First-principles data

TiAlGe [I4_1/amd, tetragonal] by r²SCAN => logarithmically averaged phonon energy ħω_log 22.9 meV, electron–phonon coupling constant times mean square phonon energy in r2SCAN 192 meV²
MnP-type platinum monogermanide by GGA-PBEsol => logarithmically averaged phonon energy ħω_log 10.9 meV, λ × mean-squared phonon energy 60 meV²
Ca3Al4Si6 [P-3m1] by GGA-PBEsol => logarithmically averaged phonon energy ħω_log 22.4 meV, λ × mean-squared phonon energy 231 meV²
copper disulfide [Pa-3, cubic] by GGA-PBEsol => logarithmically averaged phonon energy ħω_log 19.2 meV, London penetration depth λ_L in the clean limit 55 nm, superconducting coherence length in the clean limit 358 nm, Fermi-surface variation of the superconducting energy gap Δ 29 %, λ × mean-squared phonon energy 287 meV²
delta-hafnium nitride by GGA-PBEsol => logarithmically averaged phonon energy ħω_log 25.7 meV, London penetration depth λ_L in the clean limit 28 nm, superconducting coherence length in the clean limit 122 nm, Fermi-surface variation of the superconducting energy gap Δ 44 %, λ × mean-squared phonon energy 1095 meV²
PrPdAl [P-62m, hexagonal] by GGA-PBEsol => logarithmically averaged phonon energy ħω_log 12.8 meV, London penetration depth λ_L in the clean limit 75 nm, superconducting coherence length in the clean limit 349 nm, λ × mean-squared phonon energy 128 meV²
Ti5ON4 [Immm, orthorhombic] by GGA-PBEsol => logarithmically averaged phonon energy ħω_log 29.0 meV, London penetration depth λ_L in the clean limit 38 nm, superconducting coherence length in the clean limit 20 nm, Fermi-surface variation of the superconducting energy gap Δ 39 %, λ × mean-squared phonon energy 1325 meV²
anti-CdI2-type silver subfluoride by GGA-PBEsol => logarithmically averaged phonon energy ħω_log 13.8 meV, λ × mean-squared phonon energy 89 meV²
TbPdCu4 [F-43m, cubic] by GGA-PBEsol => logarithmically averaged phonon energy ħω_log 14.5 meV, λ × mean-squared phonon energy 94 meV²
SrMg2Zn3 [P6/mmm, hexagonal], spin-orbit: if heavy by r²SCAN => logarithmically averaged phonon energy ħω_log 9.1 meV, London magnetic penetration depth of the defect-free crystal (r2SCAN plus any SOC correction) 41 nm, ξ_clean (r²SCAN, incl. spin-orbit coupling correction, if any) 386 nm, r2SCAN pairing gap variation over the Fermi surface, with spin-orbit correction if any 74 %, λ_ep⟨(ħω)²⟩ in r²SCAN, including any correction for spin–orbit coupling 106 meV²
ScZr2N3 [Immm, orthorhombic] by GGA-PBEsol => logarithmically averaged phonon energy ħω_log 38.7 meV, London penetration depth λ_L in the clean limit 34 nm, superconducting coherence length in the clean limit 441 nm, Fermi-surface variation of the superconducting energy gap Δ 57 %, λ × mean-squared phonon energy 991 meV²
La6In2O [Fm-3m, cubic] by GGA-PBEsol => logarithmically averaged phonon energy ħω_log 6.1 meV, London penetration depth λ_L in the clean limit 111 nm, superconducting coherence length in the clean limit 26 nm, Fermi-surface variation of the superconducting energy gap Δ 39 %, λ × mean-squared phonon energy 123 meV²
Sc4NS3 [Cmmm, orthorhombic], spin-orbit: if heavy by r²SCAN => logarithmically averaged phonon energy ħω_log 27.2 meV, London magnetic penetration depth of the defect-free crystal (r2SCAN plus any SOC correction) 69 nm, ξ_clean (r²SCAN, incl. spin-orbit coupling correction, if any) 2156 nm, λ_ep⟨(ħω)²⟩ in r²SCAN, including any correction for spin–orbit coupling 343 meV²
hafnium diarsenide [Pnma, orthorhombic] by r²SCAN => logarithmically averaged phonon energy ħω_log 16.4 meV, electron–phonon coupling constant times mean square phonon energy in r2SCAN 53 meV²
Sc4Pd3Cu [P4/mmm, tetragonal] by GGA-PBEsol => logarithmically averaged phonon energy ħω_log 10.9 meV, λ × mean-squared phonon energy 83 meV²
Zr6PdZn [I4/mmm, tetragonal] by GGA-PBEsol => logarithmically averaged phonon energy ħω_log 8.7 meV, London penetration depth λ_L in the clean limit 81 nm, superconducting coherence length in the clean limit 505 nm, λ × mean-squared phonon energy 85 meV²
ScZrN2 [R-3m, rhombohedral], spin-orbit: if heavy by r²SCAN => logarithmically averaged phonon energy ħω_log 39.3 meV, London magnetic penetration depth of the defect-free crystal (r2SCAN plus any SOC correction) 37 nm, ξ_clean (r²SCAN, incl. spin-orbit coupling correction, if any) 186 nm, r2SCAN pairing gap variation over the Fermi surface, with spin-orbit correction if any 36 %, λ_ep⟨(ħω)²⟩ in r²SCAN, including any correction for spin–orbit coupling 1150 meV²